Calculated properties

Ti4IrZn3 in P4/mmm / r²SCAN / magnitude of m_s(Ti) with SOC: 0.24 μ_B
Au4Sr8Ba in C2/m / r²SCAN / magnitude of m_s(Ba) with SOC: 0.23 μ_B / total spin magnetic moment with spin-orbit coupling: 0.47 μB per formula unit
MnPb2Cl6 in P42/mnm / r2SCAN+U+rVV10 / magnitude of m_s(Mn) with SOC: 4.49 μ_B
Pu2CoNaO8 in Cmmm / r²SCAN / magnitude of m_s(Co) with SOC: 2.55 μ_B / magnitude of m_s(Pu) with SOC: 1.46 μ_B
WTiAgO6 in C2/c / r²SCAN / magnitude of m_s(Ag) with SOC: 0.43 μ_B
UK2Br6 in P-31m / r2SCAN+rVV10 / magnitude of m_s(U) with SOC: 1.81 μ_B / total spin magnetic moment with spin-orbit coupling: 1.88 μB per formula unit
PuThCs2S4 in P2/m / r2SCAN+rVV10 / magnitude of m_s(Pu) with SOC: 4.86 μ_B
AlHfFe2 in P4/mmm / r²SCAN / magnitude of m_s(Fe) with SOC: 2.12 μ_B
Al2Ir2NiCrZr2 in P-4m2 / r²SCAN / magnitude of m_s(Cr) with SOC: 3.17 μ_B / magnitude of m_s(Ni) with SOC: 0.76 μ_B / total spin magnetic moment with spin-orbit coupling: 2.05 μB per formula unit
ZnEuBaTe3 in Cmcm / r2SCAN+rVV10 / magnitude of m_s(Eu) with SOC: 6.84 μ_B / total spin magnetic moment with spin-orbit coupling: 6.97 μB per formula unit
Am2SrBaO6 in P21/m / r²SCAN / magnitude of m_s(Am) with SOC: 4.40 μ_B
MnY2SbO7 in Imma / r2SCAN+U / magnitude of m_s(Mn) with SOC: 3.42 μ_B / total spin magnetic moment with spin-orbit coupling: 4.00 μB per formula unit
TcHg2RbBr8 in P-1 / r2SCAN+rVV10 / magnitude of m_s(Tc) with SOC: 1.54 μ_B
Nb2PuRb3O8 in P-3m1 / r2SCAN+U / magnitude of m_s(Pu) with SOC: 4.25 μ_B
HfCrGe in P-62m / r²SCAN / magnitude of m_s(Hf) with SOC: 0.25 μ_B / magnitude of m_s(Cr) with SOC: 2.44 μ_B / total spin magnetic moment with spin-orbit coupling: 2.12 μB per formula unit
RuRh5Pt6 in Immm / r²SCAN / magnitude of m_s(Ru) with SOC: 0.96 μ_B
IrMnCrSi in F-43m / r²SCAN / magnitude of m_s(Cr) with SOC: 1.81 μ_B / magnitude of m_s(Mn) with SOC: 3.48 μ_B / magnitude of m_s(Ir) with SOC: 0.26 μ_B / total spin magnetic moment with spin-orbit coupling: 1.98 μB per formula unit
Mn8TaZr3 in Cm / r²SCAN / magnitude of m_s(Ta) with SOC: 0.52 μ_B / total spin magnetic moment with spin-orbit coupling: 4.92 μB per formula unit
W4MoCr5 in P4/mmm / r²SCAN / magnitude of m_s(W) with SOC: 0.10 μ_B / magnitude of m_s(Mo) with SOC: 0.17 μ_B / magnitude of m_s(Cr) with SOC: 0.23 μ_B / total spin magnetic moment with spin-orbit coupling: 0.42 μB per formula unit
Cs3NaPu2Br9 in P-3m1 / r2SCAN+rVV10 / magnitude of m_s(Pu) with SOC: 4.97 μ_B / total spin magnetic moment with spin-orbit coupling: 10.72 μB per formula unit
MnMoWV in F-43m / r²SCAN / magnitude of m_s(V) with SOC: 1.44 μ_B / magnitude of m_s(W) with SOC: 0.48 μ_B / magnitude of m_s(Mo) with SOC: 0.40 μ_B / magnitude of m_s(Mn) with SOC: 2.47 μ_B / total spin magnetic moment with spin-orbit coupling: 0.56 μB per formula unit
ReAg6F12 in R-3 / r²SCAN / magnitude of m_s(Re) with SOC: 1.09 μ_B / total spin magnetic moment with spin-orbit coupling: 0.98 μB per formula unit
GdSb3O9 in P21/m / r²SCAN / magnitude of m_s(Gd) with SOC: 6.86 μ_B
YbNa3Br6 in C2 / r2SCAN+rVV10 / magnitude of m_s(Yb) with SOC: 0.75 μ_B